* B2 CoFe (Pm-3m), Ru substituting for Co, 1 in 16: r²SCAN (remark: doubtful: it includes the strain energy of another functional's geometry) ΔE_sub 0.7 eV
* monoclinic CuInMg₂Se₄ (#8), Zn atom occupying an In lattice site, 1 out of 6: r²SCAN ΔE_sub 0.1 eV
* wolframite-type GaTaO4 (P2/c), Rh substituting for Ga, 1 in 4: HSE (remark: doubtful: it includes the strain energy of another functional's geometry) ΔE_sub 2.6 eV
* orthorhombic AgCa₂Pd₃Sb₄ (#21), Zn atom occupying a Pd lattice site (5-fold site), 1 out of 9: BEEF-vdW (remark: doubtful: it includes the strain energy of another functional's geometry) ΔE_sub 0.9 eV
* Ruddlesden-Popper Ba2SnO4 (I4/mmm), Si substituting for Sn, 1 in 5: GGA-PBEsol ΔE_sub -2.3 eV
* trigonal In₂NP (#156), Ge atom occupying an In lattice site (site 2 of 6), 1 out of 18: r2SCAN+D3(BJ) (remark: doubtful: it includes the strain energy of another functional's geometry) ΔE_sub -0.1 eV
* cubic Al (#213), Zn substitutional (site 1 of 2), 1 out of 40: r²SCAN ΔE_sub 0.1 eV
* tetragonal AlCu₄GaScTi (#123), Zn atom occupying a Cu lattice site, 1 out of 16: PET-OMat-S (machine-learned potential) ΔE_sub 0.3 eV
* L12 Ir₃V, Mg atom occupying a vanadium lattice site, 1 out of 8: SOGGA ΔE_sub 1.0 eV
* CaIrO3-type GeMgO₃, Co atom occupying a Ge lattice site, 1 out of 6: GGA-PBEsol ΔE_sub 2.4 eV
* tetragonal SbSc₅Te₄ (#87), Br atom occupying a Te lattice site, 1 out of 12: GGA-PBEsol ΔE_sub 0.5 eV
* orthorhombic SSe₂TeZn₄ (#38), In atom occupying a Zn lattice site (next to 2 Se and 2 Te), 1 out of 16: PET-MAD-S 1.6 (machine-learned potential) ΔE_sub 0.9 eV
* tetragonal Ir₂Zr (#141), Ta atom occupying a Zr lattice site, 1 out of 8: r²SCAN ΔE_sub 0.3 eV
* monoclinic Pb₄S₅SeSn₂ (#6), P atom occupying a S lattice site (site 1 of 5), 1 out of 20: rVV10 (remark: doubtful) ΔE_sub 1.7 eV
* Bi4Ge3O12 (I-43d), As substituting for Bi, 1 in 8: MACE-MPA-0 (machine-learned potential) ΔE_sub 0.7 eV
* trigonal C₂WZr (#143), Hf atom occupying a Zr lattice site (6-fold site), 1 out of 9: TM (remark: doubtful: it includes the strain energy of another functional's geometry) ΔE_sub -0.2 eV
* rhombohedral Al₈C₃N₄ (#166), Ag atom occupying an Al lattice site (next to 3 C), 1 out of 24: LDA (remark: doubtful: it includes the strain energy of another functional's geometry) ΔE_sub 5.4 eV
* tetragonal CGe₃Si₄ (#121), P atom occupying a C lattice site, 1 out of 8: PET-MAD-S 1.6 (machine-learned potential) ΔE_sub -0.6 eV
* hexagonal Bi₂Ge₃O₉ (#176), Ga atom occupying a Ge lattice site, 1 out of 6: HSE (remark: doubtful: it includes the strain energy of another functional's geometry) ΔE_sub 2.3 eV
* trigonal SSe₇Ta₂W₂ (#156), Sb atom occupying a Se lattice site (site 3 of 7), 1 out of 21: HSE06+D3(BJ) (remark: doubtful: it includes the strain energy of another functional's geometry) ΔE_sub 2.4 eV
* orthorhombic AsPSiZn (#24), Ge atom occupying a P lattice site, 1 out of 8: r²SCAN ΔE_sub 1.7 eV
* fluorite-type In₂Pt, Cr atom occupying a Pt lattice site, 1 out of 8: GGA-PBEsol ΔE_sub 3.0 eV
* monoclinic CaO₅V₂ (#11), Lu atom occupying a Ca lattice site, 1 out of 4: HSE (remark: doubtful: it includes the strain energy of another functional's geometry) ΔE_sub -0.1 eV
* Ba2YZrO6 (C2/m), S substituting for O (5-fold site), 1 in 18: r²SCAN (remark: doubtful) ΔE_sub 2.8 eV
* GaAlP2 (C2), In substituting for Al (site 2 of 3), 1 in 9: r2SCAN+SOC (remark: doubtful: it includes the strain energy of another functional's geometry) ΔE_sub 0.9 eV
* tetragonal Mo₇Ti (#123), Nb atom occupying a Mo lattice site (site 2 of 4), 1 out of 28: r2SCAN+SOC ΔE_sub -0.1 eV
* lithium niobate-type GeO₃Zn, Cd atom occupying a Zn lattice site, 1 out of 8: r²SCAN ΔE_sub 1.1 eV
* orthorhombic BaO₃Ti (#20), Sc atom occupying a Ba lattice site (site 2 of 2), 1 out of 6: r2SCAN+D3(BJ)-ATM ΔE_sub 1.1 eV
* Ba2Bi2O7 (Imma), As substituting for Bi (site 1 of 2), 1 in 8: PET-MAD-S 1.6 (machine-learned potential) ΔE_sub -0.7 eV
* orthorhombic AlAsIn₃Sb₃ (#38), Si atom occupying an Al lattice site, 1 out of 4: GGA-PBEsol (remark: doubtful: it includes the strain energy of another functional's geometry) ΔE_sub 1.2 eV
* tetragonal CuMn₅S₈ (#119), Ge atom occupying a Mn lattice site (4-fold site), 1 out of 10: SevenNet-0 (machine-learned potential) ΔE_sub 0.8 eV
* rhombohedral BaS₂Tl₂ (#166), Zn atom occupying a Tl lattice site, 1 out of 14: r2SCAN+rVV10 ΔE_sub 1.0 eV